When K2NiO2 (I4/mmm) is calculated with PBEsol (remark: without LO-TO splitting), the maximum zone-center phonon frequency (no LO-TO splitting) is 830 cm-1.
Experimentally, unstrained WSe2 (layer-type, P63/mmc) has a band gap of 1.2 eV. We ran r2SCAN+rVV10 on 2H-WSe2 (P63/mmc) (-2% biaxial strain in the (0001) plane) and found that its calculated Eg is 1.21 eV.